[transition-state theory on optB88-vdW//r2SCAN+rVV10] TiN(100) (clean surface), reaction [C2H3O2]* + Ru(EtCp)(NC4H4) → EtCp* + [C2H3O2]Ru(NC4H4)* (Ru(EtCp)(NC4H4) = (ethylcyclopentadienyl)(pyrrolyl)ruthenium) at a full inhibitor layer of acetic acid (bound by AcOH → C2H3O2* + ½ H2; 5.6 per nm²), 1.78 nm² slab cell, gas phase at 10 Pa (remark: not checked against measurements; from a constrained structure, not a true saddle; its electronic state is in doubt; with estimated vibrations): common logarithm of the forward reaction rate coefficient (per second, from the adsorbed state) at 250 °C = -36.0
[transition-state theory on HSE06-D3(BJ)//r2SCAN+rVV10] amorphous SiO2 with 4.1 OH per nm², reaction O-[C6H15Si]* + HfCl4 → O-HfCl3* + [C6H15Si]Cl at a full inhibitor layer of (tert-butyl)(dimethylamino)dimethylsilane (bound by SiMe2(tBu)(NMe2) + H* → SiC6H15* + C2H7N; 2.1 per nm²), less one molecule per cell,, 1.45 nm² cell, gas at 10 Pa (remark: not checked against measurements; one patch of a glass that a learned potential made; the slab has a lower form; with estimated vibrations): common logarithm of the forward reaction rate coefficient (per second, from the adsorbed state) at 250 °C = -9.6